{"formula": "Li2RbS4Sb", "sg": "I-42m, No. 121", "xc": "PBEsol", "E_f [eV/atom]": -0.86}